Formula & Case & Method & Remark & Closest N···Ta contact, N of the molecule to Ta of the surface [Å] & Closest Ru···N contact, Ru of the molecule to N of the surface [Å] & Percentage elongation of the most stretched Ru-C bond of the adsorbate [%] & Bader charge of the adsorbate [e] \\
\hline
uncovered cubic TaN(100) in a distorted form & (ethylcyclopentadienyl)(pyrrolyl)ruthenium adsorbed, surface cell area 1.54 nm² & r²SCAN+rVV10 & a structure isn't fully relaxed; the adsorbed molecule has a nearly broken bond; the ideal slab's distortion is peculiar to this cell & 2.24 & 2.07 & 93 & -0.60 \\